DFT results

Formula  Space group  System  Theory  Remark  Result
tetragonal HfIrAl5  P4/mmm, No. 123  substitutional Ta impurity at the Hf site, sublattice concentration 1/4  HSE  -  density of states within about 0.4 eV of the Fermi level 0.293 states/eV per atom
tetragonal CaAgF4  I4/mcm, No. 140  substitutional Br impurity at the F site, sublattice concentration 1/16  MS0  doubtful: the average over energy may be far from the value at the Fermi level itself, and can even change the other way  density of states within about 0.4 eV of the Fermi level 0.417 states/eV per atom
hexagonal Ta2MoN3  P-6m2, No. 187  neutral antisite Mo on the Ta sublattice, 24 atoms/cell  revTPSS  -  density of states within about 0.4 eV of the Fermi level 0.369 states/eV per atom
rhombohedral SrMg4AgZn2  R-3m, No. 166  substitutional In impurity at the Ag site, sublattice concentration 1/4  GGA-PBEsol  -  density of states within about 0.4 eV of the Fermi level 0.435 states/eV per atom
rhombohedral La8AsTe4S3  R-3m, No. 166  neutral antisite As on the S sublattice, 32 atoms/cell  LDA  -  density of states within about 0.4 eV of the Fermi level 0.420 states/eV per atom
rhombohedral In5Sn  R32, No. 155  neutral In vacancy defect (next to 10 In and 2 Sn), 24 atoms/cell  OFR2  doubtful  density of states within about 0.4 eV of the Fermi level 0.540 states/eV per atom
tetragonal In2CuMnS4  I-42m, No. 121  -  HSE  -  density of states within about 0.4 eV of the Fermi level 0.289 states/eV per atom; spin polarisation near the Fermi level -23.46 %; largest spin moment on one atom 4.470 μB
cubic Rh6Al2B  Fm-3m, No. 225  substitutional Sn impurity at the Al site, sublattice concentration 1/8  r2SCAN+SOC  -  density of states within about 0.4 eV of the Fermi level 0.694 states/eV per atom
hexagonal CrNi7  P-6m2, No. 187  -  GGA-PBEsol  -  density of states within about 0.4 eV of the Fermi level 1.796 states/eV per atom; spin polarisation near the Fermi level 3.77 %; largest spin moment on one atom 1.089 μB
rhombohedral SrMg2ScAu4  R-3m, No. 166  -  HSE  -  density of states within about 0.4 eV of the Fermi level 0.432 states/eV per atom
cubic MgLi3  Pm-3m, No. 221  substitutional Al impurity at the Li site, sublattice concentration 1/24  r²SCAN  -  density of states within about 0.4 eV of the Fermi level 0.389 states/eV per atom
tetragonal VRu2Si  P4/mmm, No. 123  substitutional Mo impurity at the vanadium site, sublattice concentration 1/8  r²SCAN  doubtful  density of states within about 0.4 eV of the Fermi level 0.638 states/eV per atom; spin polarisation near the Fermi level 52.01 %; net spin moment of the cell 5.227 μB; largest spin moment on one atom 1.306 μB